orthorhombic Ba3Pt [Cmcm, orthorhombic] by r2SCAN+rVV10 → Ba 5d partial density of states at the Fermi level per eV per Ba atom 0.65, Pt 5d partial density of states at the Fermi level per eV per Pt atom 0.083
rhombohedral La4AlSi [R3m, rhombohedral] by r2SCAN → avg. Bader charge (La) 0.77 e, avg. Bader charge (Al) -1.18 e, avg. Bader charge (Si) -1.92 e